First-principles data

formula & symmetry & case & method & result \\
\hline
Si & Fd-3m & ordered alloy with As on 1 of 8 Si sites, neutral Si7As cell of symmetry P-43m & DFT (PBEsol) & lattice constant a_avg expressed for the parent unit cell 5.450 Å \\
AlN & P63mc & ordered alloy with Mn on 1 of 8 Al sites, wurtzite structure, neutral Al7MnN8 cell of symmetry P3m1 & DFT (PBEsol) & lattice constant a_avg expressed for the parent unit cell 3.134 Å; average c-axis length normalized to the host unit cell 4.977 Å \\